Simulation summary

| crystal | space group | case | theory | remark | result |
|---|---|---|---|---|---|
| AsSeI | P21/m, #11 | - | HSE06+D3(BJ) | - | calculated smallest direct gap 1.758 eV; mh* (harmonic average over directions) 0.750 m0; G_VRH 9.98 GPa; Hill-averaged Young's modulus 26.30 GPa; Poisson's ratio from the Hill-averaged bulk and shear moduli 0.318 |
| Cd4SeTe3 | Cmmm | - | r²SCAN | without LO-TO splitting | highest optical phonon frequency at Γ 128 cm^-1 |
| Nb5Cr | Cmmm, #65 | -3.6% isotropic strain within the (010) plane | r²SCAN | without LO-TO splitting | highest optical phonon frequency at Γ 254 cm^-1 |
| B5N3P2 | Imm2, #44 | - | r²SCAN | - | lattice parameter along the a axis 2.836 Å; lattice constant b 14.33 Å; c-axis lattice parameter 3.950 Å; mass per unit volume 3.271 g/cm3; average nearest-neighbor distance 1.635 Å |
| Zr4AuAlN2 | P-6m2 | - | HSE06 | without LO-TO splitting | highest optical phonon frequency at Γ 515 cm^-1 |
| Ba3Ga2O6 | I4/mmm, #139 | - | LDA | - | lowest optical phonon frequency at Γ (imaginary shown as negative) 67.69 cm^-1; ε∞ (isotropic average) 4.674; long-wavelength refractive index n∞ averaged over polarisation directions 2.162 |
| inverse Heusler Mn2RuSn | F-43m | - | LDA (VWN) | - | density of electronic states g(E) within roughly 0.2 eV on either side of the Fermi level 1.361 states/eV per atom; ⟨vF⟩ 1.595 10⁵ m/s; spin polarization ratio near the Fermi energy -37.03 %; highest spin magnetic moment among all atomic sites 3.227 Bohr magnetons |
| Bi8PdRh3 | C2/m, #12 | - | r²SCAN | - | highest zone-center phonon frequency of the computed cell 125.0 cm^-1 |
| orthorhombic BeSiN2 | Pna21 | at 10 GPa | r²SCAN | - | static εr 8.1 |
| ZrIn2Si | I4/mmm, #139 | - | PET-OMat-S (machine-learned potential) | - | G_VRH 17.96 GPa; Hill-averaged Young's modulus 49.97 GPa; c11 113.4 GPa; c12 73.99 GPa; c13 58.95 GPa; c33 89.52 GPa |
| Ba2GeSe4 | Ama2, #40 | -2.4% isotropic strain within the (001) plane | PBEsol | - | lowest optical phonon frequency at Γ (imaginary shown as negative) 28.62 cm^-1; ε∞ (isotropic average) 6.491; long-wavelength refractive index n∞ averaged over polarisation directions 2.548 |
| Pb4Ta2O9 | P63/m | - | r2SCANh+SOC | - | volume per atom 16.1 Å³/atom |